DFT results

La2Co5PtAl4 in Cmmm | r2SCAN (remark: doubtful) | volume: 16.1 Å³ per atom
Ti₂TaW₅ in C2/m | r2SCAN | shortest distance from Ta to its first shell of neighbours: 2.721 Å | longest distance from Ta to its first shell of neighbours: 2.764 Å